Computed values

compound	space group	case	theory	result
Fe5Al3	Im-3m	+1% biaxial strain in the (001) plane	hybrid DFT (HSE06)	total magnetic moment per atom 1.61 μB per atom
Au2CuAlTe4	Aem2	-	DFT (r2SCAN)	N(E) within ~0.4 eV of E_F 0.521 states/eV per atom